Computed values

Compound & Space group & Case & Method & Remark & Quantum efficiency at 248 nm [%] \\
\hline
Hg2 O5 Te1 & Pna2_1, #33 & wavelength: 248, thickness: 2000, diameter: 50, bias: 3, gap: HSE06, bands: semilocal, electron mobility: 100, permittivity: 15 & a photodiode's simulation (drift-diffusion from r2SCAN+rVV10 and HSE06, with an input set by hand) & with an input set by hand & 100 \\
Na2 O3 Si1 & Cmc2_1, #36 & - & a photodiode's simulation (drift-diffusion, with HSE06's gap and AMSET on r2SCAN's bands) & - & 0.00 \\